Crystal & Symmetry & Functional & Average volume per atom [Å³ per atom] \\
\hline
HfTiSi4 & #22 & PET-OMat-S (machine-learned potential) & 15.3 \\